DFT results

When CsMn2F6 in Imma is calculated with r2SCAN+U, the hole mass (along b) is 0.88 m_e, the hole mass (along c) is 0.91 m_e and the hole mass (along a) is 1.4 m_e.
We ran r2SCAN+U on BiCo<sub>4</sub>O<sub>8</sub> in #12 and found that its hole mass (at 19° from the normal to the ab plane) is 0.57 m_e, its hole mass (along b) is 1.4 m_e and its hole mass (at 19° from a) is 1.8 m_e.
When AlCrO3 in R-3 is calculated with r2SCAN+U, the hole mass (in the ab plane) is 9.7 m_e and the hole mass (along c) is 22 m_e.
We ran r2SCAN+U on ZnCoF5 in C2/c and found that its hole mass (at 3° from the normal to the bc plane) is 2.2 m_e, its hole mass (along b) is 3.5 m_e and its hole mass (at 3° from c) is 30 m_e.